Simulation summary

C$_2$H$_4$N$_2$Se$_2$ (P2$_1$/c), at the lattice parameters of C$_2$H$_4$N$_2$S$_2$
functional: DFT-LDA
remark: doubtful
harmonic mean of the directional hole effective masses: 1.989 m0